DFT results

r2SCAN+SOC run on V3Ga2(100) surface in #127, film thickness 6.5 Å finished: workfunction = 4.43 eV
DFT-HSE06 run on Hf3ZrNi4Ga2Sb2 in #5 finished: ΔH_mix relative to Zr2Ni2GaSb (I-42d) and Hf2Ni2GaSb (I-42d) = 0.366 meV/atom
DFT-HSE06 run on ScO2 in #12 finished: calculated electronic band gap = 5.33 eV
DFT (LDA) run on K2VBr6 in #225, neutral vanadium monovacancy (v_V), vs. pure elements, 36 atoms/cell (remark: doubtful: it includes the strain energy of another functional's geometry) finished: energy of formation = 6.87 eV
r2SCAN+rVV10 run on CuCoSnS4 in Imma, Fe substituting for Co, 1 in 4 (remark: doubtful: the run may have ended in a false, metastable or unconverged electronic or spin state) finished: net spin magnetisation per cell = 3 Bohr magnetons, largest local magnetic moment (spin contribution) = 2.826 Bohr magnetons
DFT-PBEsol run on Al3Sc6InGa2N12 in #2 (remark: doubtful) finished: conduction-band effective mass = 0.44 m0
vdW-DF3-opt2 run on K2NaAg3C6N6 in P-31m, neutral Na-on-Ag antisite, 36-atom cell, from the pure elements (remark: doubtful: it includes the strain energy of another functional's geometry) finished: energy of formation = -1.19 eV
MACE-MPA-0 (machine-learned potential) run on FeSi2 in #123, cobalt on the silicon site (Co_Si), 1 out of 16 finished: substitutional energy = 0.57 eV
AM05 run on Co5Ni2 in C2/m, (001) surface, 16.2 Å film finished: workfunction = 3.90 eV
DFT-PBEsol run on V2Ir3Pt3 in #187, molybdenum on the vanadium site (Mo_V) (site 2 of 2), 1 out of 6 finished: substitutional energy = 0.78 eV
r2SCAN+SOC run on YAg5 in #216, platinum on the silver site (Pt_Ag) (6-fold site), 1 out of 20 (remark: doubtful: it includes the strain energy of another functional's geometry) finished: substitutional energy = -1.00 eV
DFT-HSE06 run on Sr2ScSbO6(010) surface in #14, film thickness 11.4 Å finished: calculated direct gap Eg,dir = 3.983 eV
DFT (LDA) run on Mg4Cu2Zn in #166 (remark: doubtful: it includes the strain energy of another functional's geometry) finished: formation energy per atom = -0.03 eV per atom
DFT-r2SCAN run on ordered Mg0.5Cd0.5S in #8 finished: atomic volume = 23.9 Å3/atom
DFT-PBEsol run on SiS2 in #5, germanium on the silicon site (Ge_Si) (site 1 of 2), 1 out of 16 (remark: doubtful: it relaxed to a cell whose proportions differ from the given one's by over 8%) finished: calculated largest eigenvalue gap in the neighborhood of the Fermi level = 2.073 eV, calculated E_LUMO − E_HOMO = 2.073 eV
DFT-PBEsol run on Ru3Pd3Al4Ga2 in #12 finished: formation energy per atom = -0.74 eV per atom